tetragonal ZrTi<sub>3</sub>O<sub>8</sub> (I-42m, no. 121)
functional: DFT (LDA)
remark: doubtful: it includes the strain energy of another functional's geometry
energy of mixing from ZrO2 and TiO2 in the P42/nmc structure: -2.075 meV/atom

tetragonal ZrTiO<sub>4</sub> (I4<sub>1</sub>/a, no. 88)
functional: DFT-r2SCAN
remark: doubtful: the cell and its end members may not have kept one structure
energy of mixing from ZrO2 and TiO2 in the P42/nmc structure: -61.15 meV/atom